Computed values

Compound  Space group  Case  Theory  Remark  Result
orthorhombic BaZn2AlSn  Fmm2  -  r2SCAN meta-GGA  -  V/N 24 A^3/atom
orthorhombic ordered Sc0.6In0.2Al0.2N  Imm2  -  r2SCAN meta-GGA  -  lowest optical phonon frequency at Γ (imaginary shown as negative) -147.4 cm^-1
trigonal Al2WO6  P-31m  -  r2SCAN-L  -  calculated bandgap energy 2.5 eV
TiPt3  I4/mmm  -  r2SCAN meta-GGA  -  room-temperature resistivity 20 μΩ cm
tetragonal W2Ni  I4/mcm  -  DFT (PBEsol)  -  stiffness matrix element C33 488.9 GPa; stiffness matrix element C44 162.4 GPa; Poisson's ratio (Hill) 0.307; polycrystalline longitudinal elastic wave velocity v_l 5.408 km s⁻¹; polycrystalline shear wave velocity 2.855 km s⁻¹; Debye temperature from elastic constants 395.5 K
cubic ScPtPdIn  F-43m  (111) plane strained biaxially by -3.6%, remaining dimensions unchanged  MACE-MPA-0 (machine-learned potential)  -  E_strained − E_unstrained 48.26 meV/atom; mean biaxial stress (tension positive) -13.46 GPa
rhombohedral Ba4As2HBr  R-3m  biaxially strained by -1.5% in the (0001) plane  DFT (PBEsol)  -  V/N 33 A^3/atom
SrZnO2  Pnma  at 8 GPa  B3LYP  without LO-TO splitting  ω_max(Γ) 664 cm^-1